Calculated properties

According to DFT-HSE06, cubic Rh7Al [#225] has a near-Fermi-level density of states (DOS, window half-width ≈ 0.2 eV) of 0.446 states/eV per atom.